Calculated properties

Task: estimate the r2SCAN meta-GGA result for a pair made of a boron-on-carbon substitution and a magnesium-on-silicon substitution (BC–MgSi) in 4H-SiC (4H phase, charge state -1, on the C site coordinated by 4 Si at 1.89 Å and the Si site coordinated by 4 C at 1.89 to 1.90 Å).
Answer: Bader charge on a single Si atom at 2.3 Å from the defect centre 2.58 e, Si Bader charge averaged over 2 atoms located 2.4 Å from the center of the defect 2.60 e, C Bader charge averaged over 3 atoms located 2.6 Å from the center of the defect -2.72 e, Si Bader charge averaged over 2 atoms located 3.3 Å from the center of the defect 2.74 e, C Bader charge averaged over 3 atoms located 3.8 Å from the center of the defect -2.67 e and Si Bader charge averaged over 2 atoms located 3.8 Å from the center of the defect 2.75 e

Q: What does r²SCAN on r²SCAN+rVV10 geometries give for a surface Si atom (bonded to O, Si and Ge, and to C of the adsorbate; 1.5 Å below the adsorbate-free surface's top heavy atom) beside reacted hexafluorobutadiene (inserted into a surface Ge-Si bond) on Si0.5Ge0.5(100), with OH on each dimer's Si and H on its Ge, on alternate sides of the row (coverage 0.82 per nm²) (remark: one random arrangement of the alloy; other products may be lower)?
A: The ground-state QTAIM charge of Si is 1.48 e and the QTAIM charge of Si in the presence of the core hole, including the hole's charge is 0.66 e.